First-principles data

When Cs3PrHo2S6 (C2/m) is calculated with r²SCAN+rVV10 shifted to the HSE06 gap (remark: 4f levels left out), the threshold energy for direct absorption of 1 per micrometer is 3.51 eV, the calculated E$_{onset}$ − E$_g$ is 0.51 eV, the threshold energy for direct absorption of 10 per micrometer is 3.67 eV, the α$_{dir}$(589 nm) is 0.00 per μm and the theoretical maximum power conversion efficiency of a 0.5 μm thick solar cell from direct absorption is 1.2 %.
We ran r²SCAN+rVV10 shifted to the HSE06 gap on C$_{27}$H$_{20}$Br$_2$O$_3$ (P1, triclinic) and found that its threshold energy for direct absorption of 1 per micrometer is 3.78 eV, its calculated E$_{onset}$ − E$_g$ is 0.12 eV, its threshold energy for direct absorption of 10 per micrometer is 4.29 eV, its α$_{dir}$(589 nm) is 0.00 per μm and its theoretical maximum power conversion efficiency of a 0.5 μm thick solar cell from direct absorption is 0.3 %.
When BaMnF$_5$ (C2/c, monoclinic) is calculated with r²SCAN+U shifted to the HSE06 gap, the threshold energy for direct absorption of 1 per micrometer is 5.79 eV, the calculated E$_{onset}$ − E$_g$ is 1.29 eV, the threshold energy for direct absorption of 10 per micrometer is 6.97 eV, the α$_{dir}$(589 nm) is 0.00 per μm and the theoretical maximum power conversion efficiency of a 0.5 μm thick solar cell from direct absorption is 0.0 %.
When SbOF$_3$ (P2$_1$2$_1$2$_1$, orthorhombic) is calculated with r²SCAN shifted to the HSE06 gap, the threshold energy for direct absorption of 1 per micrometer is 4.52 eV, the calculated E$_{onset}$ − E$_g$ is 0.36 eV, the threshold energy for direct absorption of 10 per micrometer is 5.40 eV, the α$_{dir}$(589 nm) is 0.00 per μm and the theoretical maximum power conversion efficiency of a 0.5 μm thick solar cell from direct absorption is 0.0 %.
We ran r²SCAN shifted to the HSE06 gap on rhombohedral Ra2PbCeO6 (R-3, rhombohedral) and found that its threshold energy for direct absorption of 1 per micrometer is 3.76 eV, its calculated E$_{onset}$ − E$_g$ is 0.08 eV, its threshold energy for direct absorption of 10 per micrometer is 4.18 eV, its α$_{dir}$(589 nm) is 0.00 per μm and its theoretical maximum power conversion efficiency of a 0.5 μm thick solar cell from direct absorption is 0.4 %.
We ran r²SCAN+rVV10 shifted to the HSE06 gap on C$_3$H$_6$Cl$_4$N$_3$O$_2$P$_3$ (Cmc2$_1$, orthorhombic) and found that its threshold energy for direct absorption of 1 per micrometer is 6.08 eV, its calculated E$_{onset}$ − E$_g$ is 0.31 eV, its threshold energy for direct absorption of 10 per micrometer is 7.48 eV, its α$_{dir}$(589 nm) is 0.00 per μm and its theoretical maximum power conversion efficiency of a 0.5 μm thick solar cell from direct absorption is 0.0 %.
When monoclinic CaGa$_2$O$_4$ is calculated with r²SCAN shifted to the HSE06 gap, the threshold energy for direct absorption of 1 per micrometer is 4.94 eV, the calculated E$_{onset}$ − E$_g$ is 0.05 eV, the threshold energy for direct absorption of 10 per micrometer is 5.54 eV, the α$_{dir}$(589 nm) is 0.00 per μm and the theoretical maximum power conversion efficiency of a 0.5 μm thick solar cell from direct absorption is 0.0 %.
When Ag$_2$SO$_3$ (P2$_1$/c, monoclinic) is calculated with r²SCAN shifted to the HSE06 gap, the threshold energy for direct absorption of 1 per micrometer is 3.55 eV, the calculated E$_{onset}$ − E$_g$ is 0.04 eV, the threshold energy for direct absorption of 10 per micrometer is 3.88 eV, the α$_{dir}$(589 nm) is 0.00 per μm and the theoretical maximum power conversion efficiency of a 0.5 μm thick solar cell from direct absorption is 1.0 %.
We ran r²SCAN shifted to the HSE06 gap on LiGdS2 (R-3m) and found that its threshold energy for direct absorption of 1 per micrometer is 3.43 eV, its calculated E$_{onset}$ − E$_g$ is 0.60 eV, its threshold energy for direct absorption of 10 per micrometer is 3.75 eV, its α$_{dir}$(589 nm) is 0.00 per μm and its theoretical maximum power conversion efficiency of a 0.5 μm thick solar cell from direct absorption is 2.3 %.
We ran r²SCAN shifted to the HSE06 gap on RbCuO (I4/mmm, tetragonal) and found that its threshold energy for direct absorption of 1 per micrometer is 3.09 eV, its calculated E$_{onset}$ − E$_g$ is 0.34 eV, its threshold energy for direct absorption of 10 per micrometer is 3.87 eV, its α$_{dir}$(589 nm) is 0.00 per μm and its theoretical maximum power conversion efficiency of a 0.5 μm thick solar cell from direct absorption is 3.2 %.
We ran r²SCAN+rVV10 shifted to the HSE06 gap on AsF3 (Pna21) and found that its threshold energy for direct absorption of 1 per micrometer is 6.87 eV, its calculated E$_{onset}$ − E$_g$ is 0.15 eV, its threshold energy for direct absorption of 10 per micrometer is 7.23 eV, its α$_{dir}$(589 nm) is 0.00 per μm and its theoretical maximum power conversion efficiency of a 0.5 μm thick solar cell from direct absorption is 0.0 %.
When Rb$_2$ReF$_6$ (P-3m1, trigonal) is calculated with r²SCAN shifted to the HSE06 gap, the threshold energy for direct absorption of 1 per micrometer is 4.21 eV, the calculated E$_{onset}$ − E$_g$ is 0.07 eV, the threshold energy for direct absorption of 10 per micrometer is 8.18 eV, the α$_{dir}$(589 nm) is 0.00 per μm and the theoretical maximum power conversion efficiency of a 0.5 μm thick solar cell from direct absorption is 0.0 %.
When CsInCl$_2$ (C2/m, monoclinic) is calculated with r²SCAN+rVV10 shifted to the HSE06 gap, the threshold energy for direct absorption of 1 per micrometer is 3.50 eV, the calculated E$_{onset}$ − E$_g$ is 0.08 eV, the threshold energy for direct absorption of 10 per micrometer is 3.95 eV, the α$_{dir}$(589 nm) is 0.00 per μm and the theoretical maximum power conversion efficiency of a 0.5 μm thick solar cell from direct absorption is 1.2 %.
We ran r²SCAN shifted to the HSE06 gap on Tl$_2$MgF$_4$ (I4/mmm, tetragonal) and found that its threshold energy for direct absorption of 1 per micrometer is 4.70 eV, its calculated E$_{onset}$ − E$_g$ is 0.00 eV, its threshold energy for direct absorption of 10 per micrometer is 4.84 eV, its α$_{dir}$(589 nm) is 0.00 per μm and its theoretical maximum power conversion efficiency of a 0.5 μm thick solar cell from direct absorption is 0.0 %.
When C$_6$H$_3$ClN$_2$O$_4$ (P2$_1$2$_1$2$_1$, orthorhombic) is calculated with r²SCAN+rVV10 shifted to the HSE06 gap, the threshold energy for direct absorption of 1 per micrometer is 3.54 eV, the calculated E$_{onset}$ − E$_g$ is 0.23 eV, the threshold energy for direct absorption of 10 per micrometer is 3.75 eV, the α$_{dir}$(589 nm) is 0.00 per μm and the theoretical maximum power conversion efficiency of a 0.5 μm thick solar cell from direct absorption is 1.1 %.
We ran r²SCAN+U shifted to the HSE06 gap on MnCr$_2$SnO$_6$ (R3, rhombohedral) and found that its threshold energy for direct absorption of 1 per micrometer is 3.80 eV, its calculated E$_{onset}$ − E$_g$ is 0.46 eV, its threshold energy for direct absorption of 10 per micrometer is 4.05 eV, its α$_{dir}$(589 nm) is 0.00 per μm and its theoretical maximum power conversion efficiency of a 0.5 μm thick solar cell from direct absorption is 0.4 %.
We ran r²SCAN+U shifted to the HSE06 gap on BeMoF5 (C2/c) and found that its threshold energy for direct absorption of 1 per micrometer is 4.88 eV, its calculated E$_{onset}$ − E$_g$ is 0.52 eV, its threshold energy for direct absorption of 10 per micrometer is 4.93 eV, its α$_{dir}$(589 nm) is 0.00 per μm and its theoretical maximum power conversion efficiency of a 0.5 μm thick solar cell from direct absorption is 0.0 %.
We ran r²SCAN+rVV10 shifted to the HSE06 gap on C$_{18}$H$_{24}$FeN$_{14}$O$_6$ (R-3, rhombohedral) and found that its threshold energy for direct absorption of 1 per micrometer is 3.16 eV, its calculated E$_{onset}$ − E$_g$ is 0.02 eV, its threshold energy for direct absorption of 10 per micrometer is 4.49 eV, its α$_{dir}$(589 nm) is 0.00 per μm and its theoretical maximum power conversion efficiency of a 0.5 μm thick solar cell from direct absorption is 0.7 %.
When K$_3$CrW$_2$O$_9$ (P-3m1, trigonal) is calculated with r²SCAN+U shifted to the HSE06 gap, the threshold energy for direct absorption of 1 per micrometer is 3.81 eV, the calculated E$_{onset}$ − E$_g$ is 0.60 eV, the threshold energy for direct absorption of 10 per micrometer is 3.90 eV, the α$_{dir}$(589 nm) is 0.00 per μm and the theoretical maximum power conversion efficiency of a 0.5 μm thick solar cell from direct absorption is 0.4 %.
When SiSe2 (I-42d) is calculated with r²SCAN+rVV10 shifted to the HSE06 gap, the threshold energy for direct absorption of 1 per micrometer is 3.63 eV, the calculated E$_{onset}$ − E$_g$ is 0.35 eV, the threshold energy for direct absorption of 10 per micrometer is 3.96 eV, the α$_{dir}$(589 nm) is 0.00 per μm and the theoretical maximum power conversion efficiency of a 0.5 μm thick solar cell from direct absorption is 0.9 %.
When C$_{10}$H$_{14}$N$_8$O$_4$S$_2$ (P2$_1$/c, monoclinic) is calculated with r²SCAN+rVV10 shifted to the HSE06 gap, the threshold energy for direct absorption of 1 per micrometer is 5.07 eV, the calculated E$_{onset}$ − E$_g$ is 0.08 eV, the threshold energy for direct absorption of 10 per micrometer is 5.25 eV, the α$_{dir}$(589 nm) is 0.00 per μm and the theoretical maximum power conversion efficiency of a 0.5 μm thick solar cell from direct absorption is 0.0 %.
We ran r²SCAN+rVV10 shifted to the HSE06 gap on TlSn$_2$Cl$_5$ (I4/mcm, tetragonal) and found that its threshold energy for direct absorption of 1 per micrometer is 3.83 eV, its calculated E$_{onset}$ − E$_g$ is 0.08 eV, its threshold energy for direct absorption of 10 per micrometer is 3.88 eV, its α$_{dir}$(589 nm) is 0.00 per μm and its theoretical maximum power conversion efficiency of a 0.5 μm thick solar cell from direct absorption is 0.2 %.
When KPbInCl6 (P-31c) is calculated with r²SCAN+rVV10 shifted to the HSE06 gap, the threshold energy for direct absorption of 1 per micrometer is 4.87 eV, the calculated E$_{onset}$ − E$_g$ is 0.13 eV, the threshold energy for direct absorption of 10 per micrometer is 4.90 eV, the α$_{dir}$(589 nm) is 0.00 per μm and the theoretical maximum power conversion efficiency of a 0.5 μm thick solar cell from direct absorption is 0.0 %.
When MgMn$_2$O$_4$ (I4$_1$/a, tetragonal) is calculated with r²SCAN+U shifted to the HSE06 gap, the threshold energy for direct absorption of 1 per micrometer is 2.91 eV, the calculated E$_{onset}$ − E$_g$ is 0.15 eV, the threshold energy for direct absorption of 10 per micrometer is 3.20 eV, the α$_{dir}$(589 nm) is 0.00 per μm and the theoretical maximum power conversion efficiency of a 0.5 μm thick solar cell from direct absorption is 5.3 %.